formula; symmetry; case; method; result
ordered SnS₁.₂₅Se₀.₇₅; P3m1; -; PET-OMat-S+D3(BJ) (machine-learned potential); volume 23.8 Å³/atom
SrTiPt₂Ga₂; Imm2; at a pressure of 0.5 GPa; DFT (PBE); "longest distance from Sr to its first shell of neighbours 3.841 Å; change in volume -0.598 %"
ordered Si₀.₆₂₅Ge₀.₃₇₅; P4̄3m; -; r2SCAN meta-GGA; theoretical smallest direct gap 0.697 eV
Pt6PbSi2; P-62m; -; DFT (PBEsol); volume 15.9 Å³/atom